Formula, Theory, Remark, Result
non-crystalline (SiO2)0.447(Al2O3)0.199(TiO2)0.311(P2O5)0.043, r2SCAN+rVV10, a learned potential made the glass, density 2.849 g/cm³; Young's modulus 86.2 GPa; mean coordination of the cations 4.38; mean bond length 1.745 Å; formation energy -3.05 eV/atom
"non-crystalline HfO2–ZrO2 (95 mol% HfO2, 5 mol% ZrO2)", r2SCAN, a learned potential made the glass, static dielectric constant 19.3
non-crystalline Si78H22 (1.962 g/cm3), r2SCAN, a learned potential made the glass, static dielectric constant 11.7
non-crystalline Ge7Si21Te72 (at.%), r2SCAN, a learned potential made the glass, static dielectric constant 13.9
non-crystalline (In2O3)0.46(SiO2)0.394(ZnO)0.146, r2SCAN, a learned potential made the glass, static dielectric constant 11.7
non-crystalline (In2O3)0.397(SnO2)0.413(Ga2O3)0.19, r2SCAN with HSE06's shift, a learned potential made the glass, refractive index at 633 nm 2.073
melt-quenched amorphous lanthanum titanium oxide (La0.53Ti0.47O1.735), r2SCAN with HSE06's shift, a learned potential made the glass, calculated Tauc gap 4.59 eV; refractive index at 633 nm 2.146
non-crystalline (HfO2)0.743(Ta2O5)0.143(ZrO2)0.114, r2SCAN+rVV10, a learned potential made the glass, density 8.796 g/cm³; Young's modulus 132 GPa; mean coordination of the cations 6.34; mean bond length 2.082 Å; formation energy -3.53 eV/atom
non-crystalline (SiO2)0.596(MgO)0.34(Y2O3)0.064, r2SCAN, a learned potential made the glass, static dielectric constant 7.20
amorphous Si56Ge24Al20 oxide, r2SCAN+rVV10, a learned potential made the glass, density 2.679 g/cm³; Young's modulus 57.9 GPa; mean coordination of the cations 4.05; mean bond length 1.678 Å; formation energy -2.66 eV/atom
non-crystalline (Al2O3)0.214(TiO2)0.39(HfO2)0.312(Y2O3)0.084, r2SCAN, a learned potential made the glass, static dielectric constant 16.9
amorphous Sb47Te53, r2SCAN with HSE06's shift, a learned potential made the glass, refractive index at 1550 nm 5.227